DFT results

At the SevenNet-l3i5 (machine-learned potential) level, HfNb2N3 (C2/m, monoclinic) shows a ΔHf of -1.2 eV/atom.
According to DFT-LDA, tetragonal Mn2Sb (P4/nmm, tetragonal) ((001)-plane biaxial strain: -2.4%, cell clamped out of plane) has a calculated bandgap energy of 0.0 eV.